r²SCAN+rVV10 with HSE06 band edges gives a bilayer with Sb$_{2}$Te$_{2}$Se on top of PtTeS (remark: unreliable, as it has next to no gap) an E$_{c}$(top layer) - E$_{c}$(bottom layer) of 0.389 eV.

r²SCAN+rVV10 predicts that hexagonal Re(0001) on top of orthorhombic Sb$_{2}$Se$_{3}$(100) has a minimum interfacial distance of 2.48 Å and a dipole-induced potential shift at the interface of 0.372 eV.

DFT-r2SCAN gives Ni$_{2}$ZrGe (nickel zirconium germanide) [No. 194] a density ρ of 8.20 g/cm3, a decomposition energy ΔE$_{d}$ (compound minus competing phases) of 32 meV/atom, an atomization energy per atom of 5.36 eV per atom and a total DOS at the Fermi energy of 0.64 per eV per atom.

r²SCAN+rVV10 with HSE06 band edges gives rhombohedral Sb$_{2}$Te$_{3}$(0001) on a cubic Si(111) substrate, coincidence cell 2 an E$_{v}$(film) - E$_{v}$(substrate) of 0.646 eV and an E$_{c}$(film) - E$_{c}$(substrate) of -0.259 eV.